DFT results

Crystal  System  Theory  Remark  O 1s core-level binding energy shift relative to the O average in the defect-free film [eV]
amorphous InGaZnO4 (a-InGaZnO4)  O atom (neighbours Ga at 1.97 Å (which has 5 O), Zn at 2.11 Å (5 O), In at 2.16 Å (5 O), In at 2.33 Å (4 O); 3.54 Å from the defect) at an O vacancy (charge 0; the missing O was bonded to 2 In, 1 Ga and 1 Zn; nearest metals In at 1.9 Å, Zn at 2.0 Å, Ga at 2.0 Å, In at 2.1 Å and Zn at 3.3 Å)  r2SCAN ΔSCF  not checked against measurements; a learned potential made the glass  0.29